First-principles data

According to TPSS, Sc6GaY3N10 [#6] (remark: doubtful: it includes the strain energy of another functional's geometry) has an energy of mixing from Y2Sc3N5 and Ga2Sc3N5 in the C2/m structure of 22.99 meV/atom.